Simulation summary

A S-on-Zn antisite defect (S(Zn)) in sphalerite (ZnS) (charge +2, atom: S with 3 S at 1.99 to 2.45 Å, part of the defect) was studied in r2SCAN ΔSCF (remark: such values missed their lab check, which had only other elements), where its S 2p core-level shift (CLS) referenced to the ideal bulk crystal equals 2.23 eV, its initial-state contribution to the S 2p core-level shift relative to the perfect crystal equals 2.34 eV and its final-state contribution to the S 2p core-level shift relative to the perfect crystal equals -0.11 eV. Within PBEsol ΔSCF on r2SCAN geometries, a complex of substitutional C on the S site and substitutional Ti on the Mo site (C(S)–Ti(Mo)) in molybdenite (MoS2) (P63/mmc, hexagonal) (2H polytype, at the measured lattice, charge 0, atom: S with 1 C at 2.01 Å, 2 Mo at 2.42 Å and 1 Ti at 2.43 Å, 2.0 Å from the defect) (remark: such values missed their lab check, which had only other elements; less sure, as charge may have moved towards the hole) is found to have a S 2p core-level shift (CLS) referenced to the ideal bulk crystal of 0.50 eV.